monoclinic HfO₂(1̄11) hydroxylated to 2.3 bridged and 2.3 terminal OH groups/nm², F atom (in F5W; bonded to W, and to Hf of the surface; F-W 2.10 Å, F-surface Hf 2.13 Å; one of 2 alike) of the adsorbed product of the step O-H* + WF6 → O-WF5* + HF, surface coverage 0.76 nm⁻²; HSE06 ΔSCF on r²SCAN+rVV10 geometries (remark: its lab check passed, but had no case like this; the product may have lower forms); F 1s XPS binding energy referred to the vacuum level of the surface before adsorption and calibrated to a single measured peak: 689.84 eV
bare Mo(110), F atom (bonded to B, and to Mo of the surface; one of 3 alike) of intact adsorbed BF3, coverage 0.89 per nm²; PBEsol ΔSCF on r²SCAN+rVV10 geometries (remark: its lab check passed, but had no case like this); F 1s binding energy (referenced to the Fermi level, calibrated to one measured line): 686.10 eV
clean C54-TiSi₂(001), F atom (bonded to H, and to Ti of the surface) of intact adsorbed HF, surface coverage 0.64 nm⁻²; RPBE ΔSCF on r²SCAN+rVV10 geometries (remark: its lab check passed, but had no case like this; the thin slab distorts; the surface is metastable, as it has a lower form); F 1s binding energy (referenced to the Fermi level, calibrated to one measured line): 686.63 eV
hydroxylated α-Al₂O₃(0001) (15.3 bridging OH/nm²), F atom (bonded to Ga; accepting an H bond from O; one of 3 alike) of intact adsorbed GaF3, surface coverage 0.73 nm⁻²; PBEsol ΔSCF on r²SCAN+rVV10 geometries (remark: its lab check passed, but had no case like this); F 1s XPS binding energy referred to the vacuum level of the surface before adsorption and calibrated to a single measured peak: 689.66 eV
Ir(111)-(2×2) with 0.25 ML of O in fcc sites, F atom (bonded to Ir of the surface) of intact adsorbed ClF3, surface coverage 0.98 nm⁻²; PBEsol ΔSCF on r²SCAN+rVV10 geometries (remark: its lab check passed, but had no case like this; partly dissociated, with a bond stretched by over 18%; at best metastable, as a reacted form is lower); F 1s binding energy (referenced to the Fermi level, calibrated to one measured line): 682.77 eV
Si(100)-(2×1) with the dangling bond of every dimer atom saturated by one F, surface F atom (bonded to Si of the adsorbate; 0.5 Å above the adsorbate-free surface's top heavy atom) beside reacted SiHMe3 (split into C3H9FSi (with F from the slab, with no bond to the surface) and H (on Si)), surface coverage 0.85 nm⁻²; PBEsol ΔSCF on r²SCAN+rVV10 geometries (remark: its lab check passed, but had no case like this; other products may be lower); F 1s XPS binding energy referred to the vacuum level of the surface before adsorption and calibrated to a single measured peak: 691.52 eV
bare a-InGaZnO₄ surface, F atom (in C5HF6O2; bonded to C; one of 6 alike) of reacted hexafluoroacetylacetone (enol) (split into C5HF6O2 (on In and Zn) and H (on O)), surface coverage 0.86 nm⁻²; PBEsol ΔSCF on r²SCAN+rVV10 geometries (remark: its lab check passed, but had no case like this; one small patch, and a learned potential made the glass; other products may be lower); F 1s XPS binding energy referred to the vacuum level of the surface before adsorption and calibrated to a single measured peak: 693.61 eV
pristine AlN (101̄0) facet, F atom (in F3Si; bonded to Si, and to Al of the surface) of reacted SiF4 (split into F3Si (on Al and N) and F (on Al)), surface coverage 1.08 nm⁻²; PBEsol ΔSCF on r²SCAN+rVV10 geometries (remark: its lab check passed, but had no case like this; other products may be lower); F 1s XPS binding energy referred to the vacuum level of the surface before adsorption and calibrated to a single measured peak: 692.84 eV
Ru(0001)-(2×2) with 0.25 ML of O in hcp sites, F atom (in F3S, which has no bond to the surface; bonded to S; one of 3 alike) of reacted SF6 (split into F3S (with no bond to the surface) and 3 × F (on Ru)), surface coverage 0.99 nm⁻²; RPBE ΔSCF on r²SCAN+rVV10 geometries (remark: its lab check passed, but had no case like this; other products may be lower; a charge-transfer final state, so the main line may lie higher); F 1s binding energy (referenced to the Fermi level, calibrated to one measured line): 686.91 eV
surface of dried amorphous SiO₂, with exposed Si atoms under strain and 1.4 free OH per square nanometre, F atom (bonded to Hf, and to Si of the surface) of intact adsorbed HfF4, surface coverage 0.69 nm⁻²; r²SCAN ΔSCF on r²SCAN+rVV10 geometries (remark: its lab check passed, but had no case like this; one small patch, and a learned potential made the glass; the surface is metastable, as it has a lower form; partly dissociated, with a bond stretched by over 18%; at best metastable, as a reacted form is lower); F 1s XPS binding energy referred to the vacuum level of the surface before adsorption and calibrated to a single measured peak: 692.78 eV
bare CoSi2(111), ending in a Si-Co-Si trilayer, F atom (bonded to Si of the surface) of reacted WF6 (split into F5W (on Co and Si) and F (on Si)), coverage 0.91 per nm²; RPBE ΔSCF on r²SCAN+rVV10 geometries (remark: its lab check passed, but had no case like this; other products may be lower); F 1s binding energy (referenced to the Fermi level, calibrated to one measured line): 684.47 eV
pristine RuAl (110) facet, F atom (bonded to Mo) of intact adsorbed MoF6, surface coverage 1.00 nm⁻²; PBEsol ΔSCF on r²SCAN+rVV10 geometries (remark: its lab check passed, but had no case like this; partly dissociated, with a bond stretched by over 18%; at best metastable, as a reacted form is lower); F 1s binding energy (referenced to the Fermi level, calibrated to one measured line): 683.23 eV
pristine TiN (100) facet, F atom (bonded to C; one of 6 alike) of intact adsorbed hexafluoroacetylacetone (enol), surface coverage 0.86 nm⁻²; PBEsol ΔSCF on r²SCAN+rVV10 geometries (remark: its lab check passed, but had no case like this; at best metastable, as a reacted form is lower); F 1s binding energy (referenced to the Fermi level, calibrated to one measured line): 687.92 eV
amorphous HfO₂ film on amorphous InGaZnO₄, added F atom (bonded to 2 Hf at 2.06 to 2.26 Å with an angle of 119°; 2.7 Å into the amorphous HfO2 from the interface) at an O vacancy with added 2 F (charge +2; 0.9 Å into the amorphous HfO2 from the interface) in a stack; HSE06 ΔSCF (remark: atoms' shifts narrowly missed their lab check; one small model of the interface; includes a wider rearrangement of the stack; atoms move off their sites); F 1s photoelectron binding energy E_b (from the a-InGaZnO₄ valence-band top, scale anchored to one experimental line): 682.25 eV
pristine NiAl (110) facet, F atom (bonded to Mo; F-Mo 1.85 Å) of intact adsorbed MoF6, surface coverage 1.08 nm⁻²; RPBE ΔSCF on r²SCAN+rVV10 geometries (remark: its lab check passed, but had no case like this; partly dissociated, with a bond stretched by over 18%); F 1s binding energy (referenced to the Fermi level, calibrated to one measured line): 683.86 eV
clean NiSi(010) (Pnma setting, b the shortest axis), F atom (bonded to Si of the surface; one of 3 alike) of reacted SF6 (split into F3S (on Ni) and 3 × F (on Si)), surface coverage 0.89 nm⁻²; RPBE ΔSCF on r²SCAN+rVV10 geometries (remark: its lab check passed, but had no case like this; the thin slab distorts; the surface is metastable, as it has a lower form; other products may be lower); F 1s binding energy (referenced to the Fermi level, calibrated to one measured line): 684.98 eV